First-principles data

Q: What does r2SCAN meta-GGA give for S substituting for O in CrSnO2 in R-3m (1 in 14)?
A: The substitution energy is 3.10 eV.

Q: What does r2SCAN+D3(BJ)-ATM give for Ti replacing Zr (next to 1 B and 5 N) in tetragonal Zr5BN4 in I4/m (1 out of 15)?
A: The substitution energy is 0.51 eV.

Q: What does HSE06 hybrid DFT give for Cs replacing Rb (next to 3 Bi and 6 K) in hexagonal Rb2K4SbBi in P-6m2 (1 out of 6) (remark: doubtful: it includes the strain energy of another functional's geometry)?
A: The substitution energy is 0.13 eV.

Task: estimate the PET-OMat-S (machine-learned potential) result for Nb replacing Ta in orthorhombic Ta2Ru5As in Pbam (1 out of 8).
Answer: substitution energy 0.30 eV